{"formula": "B3 aluminium antimonide", "case": "platinum atom occupying an aluminum lattice site (Pt_Al)", "xc": "r²SCAN+rVV10", "Pt–Sb nearest-neighbour bond length for charge +1 [angstrom]": 2.58, "magnitude of the Pt displacement from its lattice site for defect charge +1 [angstrom]": 0.18, "Pt–Sb nearest-neighbour bond length for charge -2 [angstrom]": 2.58, "magnitude of the Pt displacement from its lattice site for defect charge -2 [angstrom]": 0.06}